Ge-centred dangling bond with Si₂Ge back-bonds near the SiO2/Si0.75Ge0.25(001) interface with Si0.75Ge0.25 at its own relaxed lattice constant, 0.9 Å into the Si0.75Ge0.25 from interface 1, total charge +1, reaction: Ge-H + H on an anion → bare Ge + H2 | hybrid DFT (HSE06) (remark: one path at one site in one model; this method missed its lab check) | ΔE of the transition state vs. lone neutral DB, free H2 and one hole at E_VBM(Si0.75Ge0.25) 0.61 eV | product-state energy referenced to the neutral dangling bond alone, gaseous H2 and a hole at the valence band edge of Si0.75Ge0.25 0.18 eV